Calculations on Co4Ga2O9 [P-3c1, No. 165] (temperature: 300) with Boltzmann equation in the hybrid HSE06 yield a HSE06-BTE ⟨κl⟩ at 300 K of 28.62 W/(m·K), a smallest principal value of the lattice thermal conductivity tensor at 300 K (HSE06) of 27.8 W/(m·K), a HSE06 Boltzmann-transport lattice thermal conductivity anisotropy (highest/lowest direction) at 300 K of 1.05, a mean frequency-normalised phonon linewidth at 300 K from HSE06 Boltzmann transport of 0.63 % and a fractional contribution of the wave-like channel to κph at T = 300 K (BTE, HSE06 force constants) of 1.22 %.
Calculations on the (100) surface plane of KTeO3 [Fm-3m, No. 225] with r2SCAN (remark: may be polar) yield a surface formation energy of 0.5 J/m².
Calculations on NaBeB3O6 [Pna21, No. 33] with a fit to the RPA's screening (on r2SCAN's bands) yield an inverse screening length of 1.39 Å⁻¹.
Calculations on Cs5SnAs2P [P21/c, No. 14] with r2SCAN+rVV10 yield an average volume per atom of 39 A^3/atom.
With r2SCAN with the coupling to phonons, we obtain for Mg4In [I4/m, No. 87] a γ (r2SCAN) of 6.13 mJ/(mol K²).
Calculations on molybdenum trioxide (MoO3) [R-3c, No. 167] with r2SCAN yield a compression modulus of 54 GPa.
With r2SCAN+D4, we obtain for Bi2PtTe4 [R-3m, No. 166] an average volume per atom of 30 A^3/atom.
With r2SCAN, we obtain for ordered Ba0.5Ca0.5FeN [P-4m2, No. 115] a compression modulus of 88 GPa.
With r2SCAN+rVV10, we obtain for K8Hf4(O2)F22 [P-1, No. 2] an E_form of -3.6 eV per atom.
With r2SCAN, we obtain for Lu9Fe5C9 [P21/m, No. 11] (remark: the magnetic order is undecided) a net magnetization of 0.0 μB per atom.
Calculations on rock-salt scandium nitride with r2SCANh, of the electrons alone, at long wavelengths yield an optical birefringence of 0.000 and an optical refractive index of 2.987. When it is measured, the refractive index is 2.46.
With r2SCAN, we obtain for Ca2Mg(CO3)3 [Cc, No. 9] a shear modulus of elasticity of 37 GPa and a Young's modulus of 96 GPa.
With r2SCAN+DMFT at 600 K with a fixed double counting, we obtain for Ni8Pd [I4/mmm, No. 139] (double counting: fixed, bands: r2scan, kelvin: 600) a relative change in ρ at one-tenth of the assumed scattering rate of 55 %.
With phonons at Γ and the response to a field (r2SCAN+rVV10), we obtain for Bi2Nb3Te5 [I-43m] (temperature: 600, bands: hse06, carriers: electrons, doping: 19) a DC dielectric constant specified in the AMSET settings of 27.8 and a polar phonon effective energy ħω_eff of 19 meV.
Calculations on the (101) surface plane of RbBa2Bi2O7 [I4/mmm, No. 139] with r2SCAN yield a workfunction of 3.5 eV.
Calculations on the (01-12) surface plane of scandium oxysulfide (Sc2O2S) [P-3m1, No. 164] with r2SCAN yield a surface formation energy of 1.0 J/m².